Formula; Space group; System; Method; Remark; Result
tetragonal NiCoZrSi2; I-4m2; +1% axial strain in the [001] direction; GGA-PBEsol; -; "density of states within about 0.2 eV of the Fermi level 0.776 states/eV per atom; spin polarisation near the Fermi level 4.05 %; largest spin moment on one atom 0.083 μB; energy relative to the unstrained cell 0.886 meV/atom; uniaxial stress, positive in tension 1.398 GPa"
tetragonal AuLa2LiO2Se2; P-4m2; +2.4% (001) biaxial strain, out-of-plane dimension fixed; r2SCAN+D3(BJ)-ATM; -; calculated band gap 1.51 eV
Nb4Ni4SiGe3; I4mm; +1.5% uniaxial strain along [110]; HSE06; -; volume 14.0 Å³ per atom
tetragonal WSiO4; I41md; cell parameters taken from RuWO4; r²SCAN; -; lowest optical phonon at the zone centre (negative if imaginary) -303.1 cm⁻¹
monoclinic HgMg3O4; C2/m; -; MACE-MPA-0 (machine-learned potential); -; lowest optical phonon at the zone centre (negative if imaginary) 76.41 cm⁻¹
hexagonal PtMoS2Se2; P-6m2; -; r2SCAN+D3(BJ); without LO-TO splitting; highest zone-center phonon 341 cm⁻¹
orthorhombic Al5GaAs6; Pmm2; -; LDA; -; volume 22.4 Å³ per atom
monoclinic SnPtS2Se; C2/m; -; rVV10; -; formation energy -0.39 eV per atom